{"formula": "amorphous SiO2 with a surface OH density of 4.1 nm⁻²", "case": "band of the skeletal bend at CH bonded to two C and Ru (mixed with the bend of CH bonded to two C and Ru; skeletal bend at Ru bonded to five C and two O; one mode per cell) at the reacting site before the step O-H* + O-Ru(EtCp)* → (O)2Ru* + EtCpH (earlier: Ru(EtCp)(dmpd) binds at O-H and loses dmpd as Hdmpd; dmpd = 2,4-dimethylpentadienyl), in-plane cell area of 1.5 nm²", "xc": "r2SCAN+rVV10", "remark": "not checked against measurements; one small patch, and a learned potential made the glass", "infrared intensity (per cell, field normal to the surface) [km/mol]": 0.0}